We ran transition-state theory on r²SCAN+rVV10 on the reaction Si-O + NH3 → Si-NH2 + H-O of one molecule with one Si-O bond in organosilicate glass (SiCOH) with CH3/Si = 2/3 (Si27C18O45H54 model) (at one 1.61 Å bond picked as typical, with the attacked Si bonded to 4 O, and the leaving O to 2 Si at an angle of 139° to the bond) (remark: not checked against measurements; the glass is a bond-switching model; no tunnelling or back reaction) and found that its base-10 logarithm of the ZPE-inclusive rate prefactor in s⁻¹ at 25 °C is 12.7, its decadic logarithm of the rate coefficient in s⁻¹ for a molecule in the site neighbouring the bond at 400 °C is -2.6, its log10 of the reaction rate per bond in s⁻¹ at 400 °C, in equilibrium with the gas at 1 bar is -7.8, its base-10 logarithm of the ZPE-inclusive rate prefactor in s⁻¹ at 400 °C is 11.8, its decadic logarithm of the rate coefficient in s⁻¹ for a molecule in the site neighbouring the bond at 900 °C is 3.3 and its log10 of the reaction rate per bond in s⁻¹ at 900 °C, in equilibrium with the gas at 1 bar is -2.2.

When the reaction Si-CH3 + H2 → Si-H + CH4 of one molecule with one Si-CH3 bond in amorphous SiCN:H dielectric whose H atomic fraction is 39% (represented by Si36N22C28H54) (at one 1.87 Å bond picked for a low transition state, with the attacked Si bonded to 2 N and 2 C, and the leaving C to 3 H and 1 Si at angles of 109°, 110° and 114° to the bond) is calculated with transition-state theory on r²SCAN+rVV10 (remark: not checked against measurements; the glass is a bond-switching model; other bonds change too; no tunnelling or back reaction), the base-10 logarithm of the ZPE-inclusive rate prefactor in s⁻¹ at 900 °C is 9.9.